DD-PBE0 on HSE06 geometries predicts that interstitial Ir in α-Al2O3 in No. 167 (charge 0, spin 1/2, about C1 symmetry, nucleus: Al with 6 O at 1.85 to 1.97 Å, 4.11 Å from the atom with the most spin) (remark: this charge is never the stable one; the isotropic part lacks core polarization) has an isotropic component of the aluminum-27 hyperfine interaction of 16.5 MHz and an axial part b of the aluminum-27 hyperfine interaction (A∥ = A_iso + 2b) of 1.43 MHz. HSE06 gives a Zr dopant on an Al site next to a Sc dopant on an Al site in wurtzite AlN (charge -1, spin 1, about Cs symmetry, nucleus: Al with 4 N at 1.84 to 1.90 Å, 3.19 Å from the atom with the most spin, mean of 2 alike) (remark: the isotropic part lacks core polarization) an isotropic component of the aluminum-27 hyperfine interaction of 3.10 MHz and an axial part b of the aluminum-27 hyperfine interaction (A∥ = A_iso + 2b) of 0.41 MHz.